Calculated properties

ordered PtSe₀.₅S₀.₅ (Fmmm, orthorhombic) / HISS / energy of mixing from PtS and PtSe in the P42/mmc structure 24.98 meV/atom
Pt4SeS3 (I-42m) / DFT-PBEsol (remark: doubtful: the cell and its end members may not have kept one structure) / energy of mixing from PtS and PtSe in the P42/mmc structure 16.50 meV/atom